According to r2SCAN, CaNi3B2 (P6/mmm) has an Im ε_inter at ħω = 3 eV of 6.1 and an Im ε_inter at ħω = 5 eV of 6.7.
According to r2SCAN, Ce6Mg23As (Fm-3m) has an Im ε_inter at ħω = 0.5 eV of 89, an Im ε_inter at ħω = 0.75 eV of 76, an Im ε_inter at ħω = 1 eV of 50, an Im ε_inter at ħω = 1.25 eV of 36, an Im ε_inter at ħω = 1.5 eV of 28 and an Im ε_inter at ħω = 2 eV of 17.
According to r2SCAN, Ba2Pd4GaSn3 (P-4m2) has an Im ε_inter at ħω = 3 eV of 5.3 and an Im ε_inter at ħω = 5 eV of 6.1.
According to r2SCAN, CaAg4Al (Cmmm) has an Im ε_inter at ħω = 3 eV of 3.3 and an Im ε_inter at ħω = 5 eV of 4.5.
At the r2SCAN+rVV10 level, LaY2ScAs4 (P2/m) shows an Im ε_inter at ħω = 3 eV of 10 and an Im ε_inter at ħω = 5 eV of 9.4.
At the r2SCAN level, NiCu3 (Pm-3m) shows an Im ε_inter at ħω = 0.5 eV of 24, an Im ε_inter at ħω = 0.75 eV of 50, an Im ε_inter at ħω = 1 eV of 41, an Im ε_inter at ħω = 1.25 eV of 27, an Im ε_inter at ħω = 1.5 eV of 20 and an Im ε_inter at ħω = 2 eV of 20.
At the r2SCAN level, HfNbMo6 (Amm2) shows an Im ε_inter at ħω = 0.5 eV of 73, an Im ε_inter at ħω = 0.75 eV of 44, an Im ε_inter at ħω = 1 eV of 41, an Im ε_inter at ħω = 1.25 eV of 39, an Im ε_inter at ħω = 1.5 eV of 32 and an Im ε_inter at ħω = 2 eV of 27.
At the r2SCAN level, Ti4SiN2S (P-6m2) shows an Im ε_inter at ħω = 0.5 eV of 54, an Im ε_inter at ħω = 0.75 eV of 49, an Im ε_inter at ħω = 1 eV of 31, an Im ε_inter at ħω = 1.25 eV of 31, an Im ε_inter at ħω = 1.5 eV of 26 and an Im ε_inter at ħω = 2 eV of 21.
At the r2SCAN level, Sc6Cu5 (Immm) shows an Im ε_inter at ħω = 3 eV of 8.6 and an Im ε_inter at ħω = 5 eV of 6.4.
At the r2SCAN level, Mg5Ni6Ge (Immm) shows an Im ε_inter at ħω = 3 eV of 10 and an Im ε_inter at ħω = 5 eV of 5.3.
At the r2SCAN level, D023-ZrGa3 (I4/mmm) shows an Im ε_inter at ħω = 3 eV of 26 and an Im ε_inter at ħω = 5 eV of 13.
At the r2SCAN level, Ni9GaSb2 (P4/mmm) shows an Im ε_inter at ħω = 3 eV of 9.1 and an Im ε_inter at ħω = 5 eV of 8.9.
At the r2SCAN+U level, MnSbO4 (I41md) shows an Im ε_inter at ħω = 3 eV of 1.0 and an Im ε_inter at ħω = 5 eV of 3.6.
According to r2SCAN, MoNi2Pd (P4/mmm) has an Im ε_inter at ħω = 3 eV of 20 and an Im ε_inter at ħω = 5 eV of 7.2.
According to r2SCAN, VNiAl (Cmcm) has an Im ε_inter at ħω = 3 eV of 17 and an Im ε_inter at ħω = 5 eV of 10.
At the r2SCAN+rVV10 level, Ca2SnAs2 (P4/mbm) shows an Im ε_inter at ħω = 0.5 eV of 50, an Im ε_inter at ħω = 0.75 eV of 46, an Im ε_inter at ħω = 1 eV of 21, an Im ε_inter at ħω = 1.25 eV of 16, an Im ε_inter at ħω = 1.5 eV of 12 and an Im ε_inter at ħω = 2 eV of 16.
At the r2SCAN level, YRuSi2 (P21/m) shows an Im ε_inter at ħω = 0.5 eV of 38, an Im ε_inter at ħω = 0.75 eV of 27, an Im ε_inter at ħω = 1 eV of 16, an Im ε_inter at ħω = 1.25 eV of 16, an Im ε_inter at ħω = 1.5 eV of 15 and an Im ε_inter at ħω = 2 eV of 12.
At the r2SCAN level, Rh4Pt2In2B (I4/mmm) shows an Im ε_inter at ħω = 0.5 eV of 65, an Im ε_inter at ħω = 0.75 eV of 38, an Im ε_inter at ħω = 1 eV of 27, an Im ε_inter at ħω = 1.25 eV of 32, an Im ε_inter at ħω = 1.5 eV of 41 and an Im ε_inter at ħω = 2 eV of 27.
According to r2SCAN, Hf6PtSb2 (P-62m) has an Im ε_inter at ħω = 0.5 eV of 32, an Im ε_inter at ħω = 0.75 eV of 35, an Im ε_inter at ħω = 1 eV of 26, an Im ε_inter at ħω = 1.25 eV of 28, an Im ε_inter at ħω = 1.5 eV of 29 and an Im ε_inter at ħω = 2 eV of 22.
According to r2SCAN, BaIr2GeAs (I4mm) has an Im ε_inter at ħω = 3 eV of 9.6 and an Im ε_inter at ħω = 5 eV of 7.8.
At the r2SCAN level, La2Pd4GeSi3 (P-4m2) shows an Im ε_inter at ħω = 3 eV of 6.5 and an Im ε_inter at ħω = 5 eV of 7.2.
At the r2SCAN level, Y2PtAgGa4 (Amm2) shows an Im ε_inter at ħω = 3 eV of 15 and an Im ε_inter at ħω = 5 eV of 9.2.
At the r2SCAN level, Y4Cu2ZnAl (R-3m) shows an Im ε_inter at ħω = 3 eV of 11 and an Im ε_inter at ħω = 5 eV of 5.8.
At the r2SCAN level, Zr6NS (R32) shows an Im ε_inter at ħω = 3 eV of 14 and an Im ε_inter at ħω = 5 eV of 7.1.
At the r2SCAN level, Pt6Cu5Sn (Cmmm) shows an Im ε_inter at ħω = 3 eV of 14 and an Im ε_inter at ħω = 5 eV of 5.8.
According to r2SCAN, BaMgGe2 (Pnma) has an Im ε_inter at ħω = 3 eV of 20 and an Im ε_inter at ħω = 5 eV of 6.6.
At the r2SCAN level, Ba3IrC4 (C2/m) shows an Im ε_inter at ħω = 0.5 eV of 5.4, an Im ε_inter at ħω = 0.75 eV of 1.3, an Im ε_inter at ħω = 1 eV of 0.81, an Im ε_inter at ħω = 1.25 eV of 2.7, an Im ε_inter at ħω = 1.5 eV of 4.3 and an Im ε_inter at ħω = 2 eV of 12.
At the r2SCAN level, Sc2IrSi3 (Cm) shows an Im ε_inter at ħω = 0.5 eV of 44, an Im ε_inter at ħω = 0.75 eV of 54, an Im ε_inter at ħω = 1 eV of 47, an Im ε_inter at ħω = 1.25 eV of 35, an Im ε_inter at ħω = 1.5 eV of 27 and an Im ε_inter at ħω = 2 eV of 23.
At the r2SCAN level, Y4Ni2GaGe4 (C2/m) shows an Im ε_inter at ħω = 3 eV of 14 and an Im ε_inter at ħω = 5 eV of 8.7.
At the r2SCAN level, Pr3Ag4Sn4 (Immm) shows an Im ε_inter at ħω = 3 eV of 19 and an Im ε_inter at ħω = 5 eV of 6.5.
According to r2SCAN, Ca4Ag2AuZn (R-3m) has an Im ε_inter at ħω = 3 eV of 5.6 and an Im ε_inter at ħω = 5 eV of 4.1.
At the r2SCAN level, HfNiIr (P63/mmc) shows an Im ε_inter at ħω = 0.5 eV of 45, an Im ε_inter at ħω = 0.75 eV of 30, an Im ε_inter at ħω = 1 eV of 16, an Im ε_inter at ħω = 1.25 eV of 17, an Im ε_inter at ħω = 1.5 eV of 20 and an Im ε_inter at ħω = 2 eV of 20.